β-carborundum, V_Si-Hᵢ pair, 3C polytype, charge 0, spin 3/2, about C3v symmetry, nucleus: C with 1 H at 1.10 Å and 3 Si at 1.87 Å, 3.34 Å from the atom with the most spin by HSE06 (remark: a state with opposed spins is lower; not HSE06's ground state) => ¹³C hyperfine tensor eigenvalue with the smallest absolute value 4.16 MHz, middle principal component of the carbon-13 HFC tensor (ordered by magnitude) 4.16 MHz, principal ¹³C hyperfine coupling constant of largest magnitude 9.48 MHz, core-polarization correction to the ¹³C Fermi-contact hyperfine coupling -2.09 MHz